* otherwise H-terminated 4H-SiC(000-1) with bilayer steps, reaction SiH2Cl* + H* → SiH2* + HCl(g) (elimination from an adsorbed fragment; the group's Cl leaves with the other site's H, and its Si atom bonds to that site) at an atom of a step's edge and a top atom bonded to it (Si-SiH2Cl and C-H), surface cell area 2.62 nm²: r²SCAN+rVV10 TS distance between the Cl and H atoms that become bonded 1.92 Å, TS distance between the Si and C atoms that become bonded 2.01 Å, d(Si–Cl) at the TS (bond cleaved) 2.92 Å, d(C–H) at the TS (bond cleaved) 1.17 Å, lower bound on ν‡ (imaginary mode, absolute value) 80 cm-1